Simulation summary

Al4Sr3 (Immm, #71) / r2SCAN / shortest Al–Al distance 2.62 Å / minimum Sr–Al interatomic distance 3.39 Å